Calculated properties

Within DFT-r2SCAN, Th<sub>3</sub>Ge<sub>2</sub> (P4/mbm) is found to have a K<sub>0</sub> of 86 GPa.

Within r2SCAN+rVV10, GeS (001)/monoclinic BiVO<sub>4</sub> (010) is found to have a work of separation of 0.356 J/m^2, a shortest film–substrate distance of 2.00 Å and an interfacial dipole shift of -0.418 eV.

Within DFT-r2SCAN, the (105) surface of TcCoGa (I4mm) is found to have a specific surface energy of 2.0 J/m^2.

Within DFT-r2SCAN, the (0001) surface of Sr2MgNi16 (R3m) is found to have a specific surface energy of 1.7 J/m^2.

Fm-3m Al(110) on Fd-3m Y2Ti2O7(110) was studied in r2SCAN+rVV10 (remark: this method failed a lab check: work of separation), where its work of separation equals 0.949 J/m^2.

Within r2SCAN+rVV10, Im-3m Ta(100) on Fm-3m CaS(100), fit 2 (remark: this method failed a lab check: work of separation) is found to have a work of separation of 1.14 J/m^2.

Ia-3 Sc2O3(100) on Pca21 ZrO2(100) was studied in r2SCAN+rVV10, where its work of separation equals 1.80 J/m^2, its shortest film–substrate distance equals 2.09 Å and its interfacial dipole shift equals -0.228 eV.

In (101) deposited on Sr-ended orthorhombic perovskite-structured SrZrO<sub>3</sub> (010) was studied in r2SCAN+rVV10, where its interfacial separation equals 2.73 Å.